Simulation summary

GaAlSb2 (Pca21), (110) surface, 10.6 Å film | r2SCAN | average nearest-neighbor distance ⟨d$_{NN}$⟩: 2.636 Å | slab thickness d between the centres of the outermost atoms: 10.37 Å | min. internuclear distance: 2.574 Å
Au$_{2}$Ag$_{8}$Zn, (001) surface slab, thickness t ≈ 12 Å (ordered-cell indices), Cu substitution at the outermost Ag sites | PBEsol | average nearest-neighbor distance ⟨d$_{NN}$⟩: 2.683 Å | z$_{max}$ − z$_{min}$ of the atomic positions: 10.70 Å | shortest interatomic distance between a substituted site and the remainder of the film: 2.426 Å
Mg$_{2}$HgZn$_{2}$Se$_{5}$ (I-4m2), (100) slab, d$_{slab}$ = 6.2 Å | HSE06 | average nearest-neighbor distance ⟨d$_{NN}$⟩: 2.487 Å | slab thickness d between the centres of the outermost atoms: 4.612 Å | min. internuclear distance: 2.423 Å
Mn$_{2}$Rh$_{3}$Ge (P-3m1), (11-20) slab, d$_{slab}$ = 8.5 Å | PBEsol | average nearest-neighbor distance ⟨d$_{NN}$⟩: 2.526 Å | slab thickness d between the centres of the outermost atoms: 6.518 Å | min. internuclear distance: 2.470 Å